1. Ge2SbS3 in P-1, neutral Vac(Sb), 36-atom supercell, elemental reference states: r²SCAN+SOC (remark: doubtful: it includes the strain energy of another functional's geometry) defect formation enthalpy ΔH_f 0.0 eV
2. Cd6SSe2Te3 in P-4m2, neutral S(i), 24-atom supercell, elemental reference states: TPSS (remark: doubtful: it includes the strain energy of another functional's geometry) defect formation enthalpy ΔH_f 1.1 eV
3. Zr4CoNi in I422, neutral Zr vacancy, 24-atom cell, from the pure elements: HSE06 (remark: doubtful: it includes the strain energy of another functional's geometry) defect formation enthalpy ΔH_f 2.5 eV
4. NaGeP in P3m1, neutral Ge(P), 72-atom supercell, elemental reference states: HSE06 (remark: doubtful: it includes the strain energy of another functional's geometry) defect formation enthalpy ΔH_f 1.3 eV